{"compound": "ZnInGaO4", "space_group": "R3m", "system": "Li on Ga's site, ordered model, charge -2, no free-carrier scattering, 1e20 defects/cm³, 300 K, relaxation-time approximation", "method": "HSE06 (partly with r2SCAN force constants) + T-matrix and Boltzmann transport", "remark": "the same calculation in r2SCAN missed its lab check on dopants that give free carriers; the defect's scattering is probably a little low; the real, disordered material conducts heat much less well", "phonon frequency (below which 50% of the heat is carried) [THz]": 1.6, "phonon mean free path (below which 50% of the heat is carried) [nm]": 190}
{"compound": "H2O2 adsorbed on α-cristobalite SiO2(101) with 4.9 × 10¹⁴ single silanols per cm²", "system": "coverage 0.61 per nm², intact", "method": "r2SCAN+rVV10", "shortest hydrogen bond (O-H···O, from the adsorbate's H to the acceptor) [Å]": 1.66, "largest change in O-H bond length on adsorption [Å]": 0.028, "largest change in O-O bond length on adsorption [Å]": -0.002}
{"compound": "monoclinic hafnium dioxide", "space_group": "P21/c", "system": "C dopant on an O site (C_O), on the O site with 3 Hf neighbours at a mean 2.08 Å, net spin 0 μB at charge +2 and 1 μB at charge +1, in a metastable form at charge +2", "method": "DD-r2SCAN + one-dimensional multiphonon theory with HSE06 coupling", "remark": "one charge is never the lowest (negative U); the spin is unsure; a lower electronic state was found; from an extrapolated curve; other routes probably dominate; such values missed their lab check badly, and real capture can be far faster", "direct multiphonon capture cross-section at 300 K (electron capture at charge +2) [cm²]": 6.5e-24}
{"compound": "Mo(CO) on Mo(321)", "method": "rev-vdW-DF2", "net Bader charge on the adsorbate [e]": -1.25, "work function change on adsorption (one adsorbate per 1.11 nm²) [eV]": -0.05, "highest harmonic wavenumber of the adsorbate [cm-1]": 867}
{"compound": "Si(001)-(2×1):H surface (termination intact outside the sites involved)", "system": "band of the umbrella of SiH3 bonded to Ge (mixed with the umbrella of SiH3 bonded to Si; one mode per cell) at the reacting site after the step Si2H6(g) → SiH3* + SiH3* (at the two atoms of one dimer (bare Si and bare Ge)), 2.4 nm² cell", "method": "PBEsol", "remark": "not checked against measurements; the product may have lower forms", "infrared intensity (per cell, field normal to the surface) [km/mol]": 17}
{"compound": "Ru(C2H4)Cl(CO)3* → RuCl(CO)3* + C2H4* on Ru(0001)", "method": "harmonic transition-state theory on optB88-vdW//rev-vdW-DF2", "remark": "the same calculation in rev-vdW-DF2 missed its lab check on barriers; only an estimate, as no saddle converged", "log10 of the backward rate constant in s⁻¹ (300 °C, per site at unit coverages)": 3.3}